DFT results

| compound | system | method | remark | enthalpy change of the reaction at 298 K [eV] |
|---|---|---|---|---|
| reaction MoCp(CO)2(NO)(g) + 4 H2O(g) → Mo(s) + 7 CO(g) + 13/2 H2(g) + 1/2 N2(g) | - | CCSD(T) with measured sublimation enthalpies | - | 4.13 |
| reaction Ru(PhEt)(chd)(g) + 1/9 (CH3)3CNH2(g) → Ru(s) + 43/9 CH3CCH(g) + 1/9 HCN(g) | PhEt: ethylbenzene, chd: 1,3-cyclohexadiene | ωB97M-V with measured sublimation enthalpies | this method missed its lab check | 7.18 |
| reaction Rh(C2H4)2(acac)(g) + 3 H2O(g) → Rh(s) + 2 C2H4(g) + 5 CO(g) + 13/2 H2(g) | acac: acetylacetonate | CCSD(T) with measured sublimation enthalpies | - | 5.42 |
| reaction Ir(EtCp)(cod)(g) + 81/2 N2O(g) → Ir(s) + 15 CO2(g) + 81/2 N2(g) + 21/2 H2O(g) | cod: 1,5-cyclooctadiene | ωB97M(2) with measured sublimation enthalpies | the same calculation in ωB97M-V missed its lab check | -122.49 |
| the reaction CoCp(CO)2(g) + 4 SiH2I2(g) → CoSi2(s) + CpH(g) + 2 SiI4(g) + 2 CO(g) + 7/2 H2(g) | - | ωB97M(2) with measured sublimation enthalpies and rev-vdW-DF2's formation energy of the solid | the same calculation in ωB97M-V missed its lab check | 1.23 |
| reaction MoCl4(g) + 4 SiH4(g) → MoSi2(s) + 2 SiCl2(g) + 8 H2(g) | - | ωB97M(2) with measured sublimation enthalpies and rev-vdW-DF2's formation energy of the solid | the same calculation in ωB97M-V missed its lab check | -2.21 |